- single Ni atom on freestanding monolayer 1H-MoSe2 with a V_Mo defect, adsorption site, 80-atom periodic sheet: HSE06+rVV10 on r²SCAN+rVV10 geometries highest filled level relative to the vacuum (on the atom's side) -5.52 eV, lowest empty level relative to the vacuum (on the atom's side) -4.48 eV